DFT results

Crystal	Space group	Case	Functional	Remark	Result
YCuP	P-6m2	-	PBEsol	-	elastic Debye temperature 477.5 K
magnesium molybdate	C2/c, No. 15	two-dimensional crystal, 1-layer	rVV10	-	electron affinity 5.02 eV
SrNiGe<sub>2</sub>(100) surface	Cmmm, No. 65	d<sub>slab</sub> = 6.2 Å	WC	doubtful: it includes the strain energy of another functional's geometry	surface energy 1.08 J/m2
FePd<sub>2</sub>Ni<sub>6</sub>(001) surface	C2/m, No. 12	d<sub>slab</sub> = 10.8 Å	vdW-DF-cx	-	net magnetic moment 0.83 μB/atom